Computed values

crystal & system & functional & calculated gap between the highest occupied and lowest unoccupied levels of the unreacted thin slab (surface states included) [eV] & E_HOMO (slab, vs. vacuum, before reaction) [eV] & slab LUMO energy relative to vacuum before the reaction step [eV] & calculated final-state band gap Eg of the thin slab (with surface states, without any gas-phase product) [eV] & energy of the slab's highest occupied state with respect to vacuum after reaction and desorption of any gaseous byproduct [eV] & lowest unoccupied eigenvalue of the final-state slab (E_vac = 0, any gas-phase product removed) [eV] \\
\hline
(101) surface of α-cristobalite SiO2 with 4.9 Q³ silanols per nm² & reaction O-Sn(iPr)(NMe2)2* + NH3 → O-Sn(iPr)(NH2)(NMe2)* + HNMe2 (co-reactant's ligand exchange; following O-H* + Sn(iPr)(NMe2)3 → O-Sn(iPr)(NMe2)2* + HNMe2; the grafted Sn is bonded to one O of the surface), A_cell = 1.63 nm² & HSE06-D3(BJ)//r²SCAN+rVV10 & 5.02 & -6.10 & -1.08 & 4.53 & -5.60 & -1.07 \\